Computed values

monoclinic Zr2WTiSe8 (#10) | rev-vdW-DF2 | D(E) averaged from about 0.4 eV below to about 0.4 eV above EF 0.478 states/eV per atom
rhombohedral In2NP (#160), S(N) defect, 1 out of 7 | PBE+D3 | D(E) averaged from about 0.4 eV below to about 0.4 eV above EF 0.088 states/eV per atom
hexagonal NbWS4 (#187), P(S) defect (next to 3 W), with 6.25% phosphorus | optB88-vdW (remark: doubtful) | D(E) averaged from about 0.4 eV below to about 0.4 eV above EF 0.469 states/eV per atom
trigonal Sn2SiGe3 (#156), Sn(i)^{0} defect, supercell of 24 atoms | DFT (LDA) | D(E) averaged from about 0.4 eV below to about 0.4 eV above EF 0.172 states/eV per atom